Simulation summary

formula & system & functional & shortest adsorbate–surface Si–W distance [Å] & shortest adsorbate–surface F–W distance [Å] & largest adsorption-induced change in Si-F bond length [Å] \\
\hline
SiF₂ adsorption complex on clean W(110) & undissociated, 0.88 molecules/nm² & r2SCAN+rVV10 & 2.51 & 2.36 & 0.101 \\